We ran B2GP-PLYP-D3(BJ)//ωB97X-D3(BJ) on gaseous SiMe3(CH2tBu) (name: trimethyl(neopentyl)silane) (remark: not checked against measurements) and found that its ionisation energy (vertical) is 9.67 eV and its adiabatic ionization energy (AIE) is 8.67 eV.

When the electron-induced breakup of a free C2F5CH2OH molecule into structurally rearranged CF3CF2CH2O⁺, a neutral hydrogen atom and 2 outgoing electrons (parent molecule: 2,2,3,3,3-pentafluoro-1-propanol) is calculated with r²SCAN-D4//ωB97X-D3(BJ), the thermochemical onset at 0 K is 12.18 eV.

When Al/Al(111), single adatom at an A-type step with alternating Al and Co edge atoms is calculated with RPBE (remark: the same calculation in r2SCAN+rVV10 missed its lab check on metal adatoms; the adatom is metastable, as it's lower once it enters or rearranges the surface; the clean slab's structure differs between functionals; the added element's arrangement is assumed), the adatom adsorption energy at the lower step edge, referenced to the isolated atom (negative if bound) is -2.807 eV.

We ran r²SCAN molecular dynamics on a recoiling Al atom in Al2O3 (corundum structure, bonded to 6 O, 190-atom cell at 0 K, kicked about 3° off [0001], 46° from pointing at a bonded neighbour, on a line that passes 0.1 Å from the Al atom 2.6 Å ahead, one trajectory after a recoil of 27.1 eV) and found that its PKA kinetic energy at t = 36.84 fs is 0.53 eV, its PKA kinetic energy at t = 55.76 fs is 2.37 eV, its PKA kinetic energy at t = 81.05 fs is 0.04 eV, its PKA kinetic energy at t = 120.96 fs is 0.30 eV, its PKA kinetic energy at t = 180.96 fs is 0.21 eV and its PKA kinetic energy at t = 270.96 fs is 0.09 eV.

When the elementary step *CuF → *Cu + *F on Cu(111) is calculated with rev-vdW-DF2 (remark: this method missed its lab check), the energy barrier for the surface reaction from the adsorbed initial state is 0.18 eV and the transition-state energy referenced to the vapor-phase reactant is -2.23 eV.

When the transition state of the gas-phase ligand exchange Ru(CH3)Cp(CO)2 + AlH3 → RuH(CH3)(CO)2 + AlH2Cp (singlet path, step 2 of 2) is calculated with ωB97X-D3(BJ), the length of the Ru–C bond that is cleaved in the reaction is 3.23 Å, the Mayer bond order of the Ru–C bond broken in the reaction is 0.03, the length of the Al–H bond that is cleaved in the reaction is 2.00 Å, the Mayer bond order of the Al–H bond broken in the reaction is 0.22, the d(Ru–H) for the bond formed by the reaction is 1.62 Å and the MBO of the Ru–H bond that forms in the reaction is 0.68.

When the reaction Si-CH3 + HCl → Si-Cl + CH4 of one molecule with one Si-CH3 bond in organosilicate glass (SiCOH) with one methyl group to each Si (modelled as Si22C22O33H66) (at one 1.84 Å bond picked as typical, with the attacked Si bonded to 3 O and 1 C, and the leaving C to 3 H and 1 Si at angles of 110°, 111° and 112° to the bond, at the transition state) is calculated with r²SCAN+rVV10 (remark: the glass is a bond-switching model), the imaginary vibrational frequency with the remaining glass atoms frozen is 159 1/cm, the internuclear distance r between the attacked silicon and the leaving carbon is 2.27 Å, the separation between the Si under attack and the incoming molecule's Cl is 2.79 Å, the distance between the Cl of the molecule and the transferred H is 2.01 Å and the r(leaving C···transferred H) is 1.18 Å.

When an O atom (bonded to 3 In and 1 Ga; to 3 In without the defect; 3.89 Å from the defect) at an O vacancy (charge 0; the missing O was bonded to 1 In, 1 Ga and 2 Zn; nearest metals In at 1.9 Å, Zn at 2.0 Å, Zn at 2.2 Å, Ga at 2.3 Å and Zn at 3.6 Å) in low-density amorphous structure of InGaZnO4 at 5.53 grams per cubic centimetre is calculated with HSE06 on r²SCAN geometries (remark: such values missed their lab check; a learned potential made the glass), the ¹⁷O C_Q is 3.49 MHz.

We ran rev-vdW-DF2 on Zn-doped Mo(110) (one substitutional Zn in the topmost layer) and found that its perpendicular height of zinc measured from the outermost atoms of the clean surface is 0.21 Å, its off-centre displacement of the zinc atom is 0.21 Å, its r(Zn–nearest Mo) is 2.81 Å, its Bader net atomic charge Q(Zn) is -0.19 e and its greatest distance moved by a host atom is 0.09 Å.

We ran r²SCAN-D4//ωB97X-D3(BJ) on the gas-phase dissociative ionization e⁻ + RhCp(C2H4)(CO) → Rh(C2H4)(CO)⁺ + Cp + 2 e⁻ (remark: not checked against measurements; a ground state's spin is unsure) and found that its thermochemical onset at 0 K is 10.89 eV.

When an O atom (bonded to 2 In and 2 Zn; 3.10 Å from the defect) (the lower in coupling of 2 such) at an O vacancy (charge 0; the missing O was bonded to 3 In and 1 Zn; nearest metals Zn at 1.6 Å, In at 2.0 Å, In at 2.2 Å, In at 2.4 Å and In at 3.6 Å) in amorphous indium gallium zinc oxide with an atomic ratio of In:Ga:Zn = 5:1:3 is calculated with DFT (r2SCAN) (remark: such values missed their lab check; a learned potential made the glass; it may ionize in a larger cell), the ¹⁷O C_Q is -3.46 MHz and the ηQ is 0.84.

We ran B2GP-PLYP-D3(BJ)//ωB97X-D3(BJ) on gaseous WH2Cl4 (name: tetrachlorodihydridotungsten) (remark: not checked against measurements) and found that its ionisation energy (vertical) is 10.12 eV, its adiabatic ionisation energy to the rearranged cation is 7.57 eV, its vertical electron affinity is 2.88 eV, its adiabatic EA is 3.24 eV and its VDE (anion) is 3.53 eV.

We ran CCSD(T)//ωB97X-D3(BJ) on the gas-phase DEA reaction NbCl3 + e⁻ → NbCl2⁻ + Cl (remark: not checked against measurements; a ground state's spin is unsure) and found that its thermochemical onset at 0 K is 2.88 eV.

We ran r²SCAN with HSE06 band edges on Al_{Zn} in zinc-blende ZnSe (chemical potentials referenced to the elemental phases) (remark: not checked against measurements) and found that its E_form (EF at midgap) is -0.38 eV and its lowest-formation-energy charge state at midgap is 1 e.

When As on Ga's site next to a vacancy of Ga in zinc-blende GaAs (space group F-43m) (charge -1) is calculated with DFT (r2SCAN), the Bader effective charge of an individual As atom at a distance of 3.9 Å from the defect center is -0.53 e, the Bader effective charge of an individual As atom at a distance of 4.3 Å from the defect center is -0.47 e, the 2-atom average of the Ga net atomic charge (Bader) at 4.4 Å from the defect center is 0.64 e, the 2-atom average of the Ga net atomic charge (Bader) at 5.2 Å from the defect center is 0.64 e and the Bader effective charge of an individual Ga atom at a distance of 5.8 Å from the defect center is 0.65 e.

When molecular O2 trapped interstitially in an amorphous In/Ga/Zn oxide, In:Ga:Zn = 1:2:1 (cavity-adjacent position occupied in the 0 charge state by spin-triplet O2, both O atoms uncoordinated by metal, εF at the CBM, chemical potential taken from O2 gas) is calculated with HSE06 (relaxed in HSE06) (remark: a learned potential made the glass; not checked against measurements, and a related check on crystals missed; without dispersion; one site in one model), the E^f (q = 0) is 0.81 eV and the E^f (q = -1) is 0.01 eV.

When the gas-phase dissociative electron attachment e⁻ + RuCpMe → RuMe⁻ + Cp is calculated with B2GP-PLYP-D3(BJ)//ωB97X-D3(BJ) (remark: not checked against measurements), the thermochemical onset at 0 K is 3.59 eV.

We ran DFT (LDA) on wurtzite Ga0.75Sc0.25N with 4.17% Lu on the cation sublattice (relaxed lattice parameters and positions (zero stress), one Ga34Sc12Lu2N48 SQS, no configurational averaging) (remark: not checked against measurements) and found that its squared thickness-mode coupling factor k_t² is 9.4 %.

When Si (Fd-3m) with In on 0.463% of the Si sites (2.3×10²⁰ cm⁻³) (periodic array of neutral dopants, at the undoped r2SCAN lattice) is calculated with DFT (r2SCAN) (remark: not checked against measurements), the calculated ΔEg from dopant-induced strain only is 0.005 eV.

When a bilayer of WSSe (Se-W-S from the bottom) on MoSSe (Se-Mo-S from the bottom) midway between AbA BcB and AbA CaC stacking (sites labeled bottom to top, uppercase for anions and lowercase for cations, strained to the same lattice parameter) is calculated with HSE06-D3(BJ) on r²SCAN+rVV10 geometries (remark: not checked against measurements), the out-of-plane potential difference (top minus bottom, in vacuum) is -1449.5 mV.

We ran rev-vdW-DF2 on CH3C(CH2)NC(CH3)NCCH3 on δ-Ni2Si(100), Ni-terminated, in the b < a < c axis setting and found that its shortest C–Ni bond length between adsorbate and surface is 1.84 Å, its shortest N–Ni bond length between adsorbate and surface is 1.91 Å, its shortest N–Si bond length between adsorbate and surface is 1.90 Å, its d_max(C-C) within the adsorbate is 1.51 Å and its maximum C-N bond length within the adsorbate is 1.44 Å.

When a Zn atom (bonded to 4 O at 1.89 to 2.05 Å) (the higher in coupling of 2 such) in amorphous indium gallium zinc oxide with an atomic ratio of In:Ga:Zn = 3:2:1 (quenched, defect-free, sample ID 2) is calculated with LAK on r²SCAN geometries (remark: such values missed their lab check; a learned potential made the glass), the ⁶⁷Zn quadrupole coupling C_Q (eQV_zz/h) is 21.5 MHz.

When Mg_{Hf} in m-HfO2 (charge 0, C1 symmetry, atom: the defect's O, with 1 O, 2 Hf and 1 Mg as neighbours) is calculated with DFT (r2SCAN), the maximum eigenvalue of the atom's 3×3 on-site Hessian block (all other atoms frozen) is 23.7 eV/Å², the second-largest eigenvalue of the single-atom Hessian (all other atoms frozen) is 17.5 eV/Å² and the smallest eigenvalue of the on-site force-constant matrix with all other atoms held fixed is 5.19 eV/Å².

We ran r²SCAN + T-matrix and Boltzmann transport on In_{Be} in wurtzite BeO (q = -1, defect density 1×10²⁰ cm⁻³, without phonon-carrier scattering, orientational average) (remark: this method missed its lab check on dopants that give free carriers) and found that its phonon thermal conductivity at 300 K with the defect's mass mismatch but unchanged force constants is 184 W/m·K.